When a Pt dopant on a W site (Pt_W) in 2H-WSe₂ is calculated with DD-RSH-CAM, the nearest-neighbour distance dNN of Pt (neighbour: Se), charge -2 is 2.41 angstrom and the magnitude of the Pt displacement from its lattice site for defect charge -2 is 0.72 angstrom.